[PBEsol] In3NPAs [P3m1]: density of states within about 0.2 eV of the Fermi level = 0.120 states/eV per atom
[PBEsol] barium titanium tin oxide Ba3Ti2SnO9 [Pmm2], uniaxial strain ∥ [010]: +1.5% (remark: doubtful): hole mass (harmonic mean over directions) = 1.164 m_e
[PBEsol] Co3Ge2Se2 [R-3m], uniaxial strain ∥ [0001]: +2.4%: lattice constant a = 5.110 Å, lattice constant c = 13.39 Å, density = 7.899 g/cm³, mean distance to the nearest neighbour = 2.356 Å, shortest distance from Co to its first shell of neighbours = 2.253 Å, longest distance from Co to its first shell of neighbours = 2.253 Å
[LDA] strontium hafnium niobium oxide Sr2HfNbO6 [I4/m]: formation energy = -3.5 eV/atom
[PBEsol] hafnium tin oxide HfSnO4 [Pmma], biaxial ε_∥ = -1.5%, (100) plane: mean electron effective mass = 0.80 m_e
[LDA] intermetallic MnFe3 [C2/m], uniaxial strain ∥ [100]: -0.75%: volume = 10 Å³/atom
[Tersoff (force field)] Si3Ge5 [Cm], biaxial ε_∥ = +1%, (001) plane: volume = 22 Å³/atom
[PBE+D3(BJ)] CrB-type CaSi [Cmcm]: density of states within about 0.2 eV of the Fermi level = 0.429 states/eV per atom
[revTPSS] Ta2W2Se7Te [P1], uniaxial strain ∥ [001]: +1.6% (remark: doubtful): density of states within about 0.4 eV of the Fermi level = 0.476 states/eV per atom
[PBEsol+D3] silver indium selenide AgInSe2 [R-3m]: density of states within about 0.2 eV of the Fermi level = 0.361 states/eV per atom, mean Fermi velocity = 4.846 10⁵ m/s
[WC] CdZn3S2Se2 [P3m1], (0001) in-plane biaxial strain of -3.6%, no out-of-plane cell relaxation: mean electron effective mass = 0.12 m_e
[LDA] silver gallium antimonide Ag6GaSb [Pmm2] (remark: doubtful: it includes the strain energy of another functional's geometry): formation energy = 0.0 eV/atom